Crystal & Space group & Case & Theory & Remark & Principal component of A(¹⁴N) with the smallest absolute value [MHz] & ¹⁴N principal hyperfine coupling constant (middle by magnitude) [MHz] & Largest-magnitude principal value of the ¹⁴N hyperfine tensor [MHz] & Core spin-polarisation contribution to the ¹⁴N Fermi contact term [MHz] \\
\hline
wurtzite AlN & P63mc & Hf on Al's site next to Ti on Al's site, charge -1, spin 3/2, about C1 symmetry, nucleus: N with 2 Al at 1.80 to 1.82 Å, 1 Hf at 2.02 Å and 1 Ti at 2.07 Å, 2.07 Å from the atom with the most spin & DFT-HSE06 & the ground state is unsure & -0.43 & -0.70 & -2.89 & -0.64 \\